Calculated properties

formula; space group; system; functional; remark; total energy with respect to the P63mc-ordered phase [meV/atom]
CaSrNI; P-6m2; ordering with P3m1 symmetry, 100% of pairs unlike; PBEsol+D3; doubtful: it includes the strain energy of another functional's geometry; 0.044
gallium aluminum antimonide (GaAl2Sb3); P3m1; ordering with P3m1 symmetry, 17% of pairs unlike; PBEsol+D3(BJ); doubtful: it includes the strain energy of another functional's geometry; -1.170
Ga2TeSe; P-3m1; ordering with P-3m1 symmetry, 17% of pairs unlike; r2SCAN0; doubtful: it includes the strain energy of another functional's geometry; -0.083
Ga4SbAs3; Cmc21; -; SCAN; doubtful: it includes the strain energy of another functional's geometry; 2.157